Compound & Symmetry & Functional & Remark & Formation energy [eV per atom] \\
\hline
Pb3ZnSe4 & I-42m & DFT-HSE06 & - & -0.46 \\
CdAl$_2$SeTe$_3$ & P1 & MACE-MPA-0 (machine-learned potential) & - & -0.58 \\
HgAl$_2$Te$_4$ & P-42m & revTPSS & doubtful: it includes the strain energy of another functional's geometry & -0.33 \\
NbAu & P4/nmm & DFT-r2SCAN & - & -0.14 \\
CaInN & P4/nmm & r²SCAN+rVV10 & - & -0.73 \\
SbTeO & I4/mmm & DFT-HSE06 & - & -0.45 \\
ordered GaTa$_{0.5}$Nb$_{0.5}$O$_4$ & Cm & DFT-r2SCAN & - & -2.62 \\
IrTeCl & P3m1 & rev-vdW-DF2 & - & -0.34 \\
cubic cadmium peroxide & Pa-3 & WC & doubtful: it includes the strain energy of another functional's geometry & -0.55 \\
Rb$_2$CuAuO$_4$ & Amm2 & DFT-HSE06 & - & -0.82 \\
Ge$_5$Si & P2$_1$ & DFT-PBEsol & - & 0.13 \\
SrCu$_4$Ag & F-43m & DFT-r2SCAN & - & 0.00 \\
Y$_3$PdIn$_2$ & P-3m1 & OFR2 & - & -0.62 \\
Ti3Rh & Cmcm & DFT-HSE06 & - & -0.53 \\
ordered Ge$_{0.5}$Sn$_{0.5}$PbC & P3m1 & DFT-r2SCAN & - & 0.95 \\
CsYS$_2$ & P6$_3$/mmc & DFT-HSE06 & doubtful: it includes the strain energy of another functional's geometry & -2.03 \\